DFT results

r²SCAN run on hafnium zinc indium carbide (Hf4ZnInC2) (No. 187) finished: resistivity × MFP, worst axis = 83.5 ×10⁻¹⁶ Ω m²
r²SCAN run on Mg2PdIn intermetallic (No. 123) finished: resistivity × MFP, worst axis = 13.1 ×10⁻¹⁶ Ω m²
r²SCAN run on europium beryllium phosphide (EuBe2P2) (No. 164) finished: resistivity × MFP, worst axis = 145 ×10⁻¹⁶ Ω m², spin polarisation of the current = 100 %
r²SCAN run on Al2Ti4ON (No. 164) finished: resistivity × MFP, worst axis = 28.7 ×10⁻¹⁶ Ω m²
r²SCAN run on Li7Ba2 intermetallic (No. 166) finished: resistivity × MFP, worst axis = 36.3 ×10⁻¹⁶ Ω m²
r²SCAN run on Sc2Fe3Co intermetallic (No. 166) finished: resistivity × MFP, worst axis = 20.3 ×10⁻¹⁶ Ω m², spin polarisation of the current = 48 %
r²SCAN run on palladium silver antimonide (Pd6AgSb) (No. 123) finished: resistivity × MFP, worst axis = 12.2 ×10⁻¹⁶ Ω m²
r²SCAN run on Ba2Mg3AlGe4 (P-4m2) finished: resistivity × MFP, worst axis = 337 ×10⁻¹⁶ Ω m²
r²SCAN run on praseodymium platinum silicide (PrPtSi) (No. 109) finished: resistivity × MFP, worst axis = 20.4 ×10⁻¹⁶ Ω m²
r²SCAN run on ScTi5Ga6 (C2/m) finished: resistivity × MFP, worst axis = 20.6 ×10⁻¹⁶ Ω m², spin polarisation of the current = 10 %
r²SCAN run on Y2Ni4ZnSn3 (P-4m2) finished: resistivity × MFP, worst axis = 18.2 ×10⁻¹⁶ Ω m²
r²SCAN run on La6Ru2IrAu intermetallic (No. 146) finished: resistivity × MFP, worst axis = 41.9 ×10⁻¹⁶ Ω m²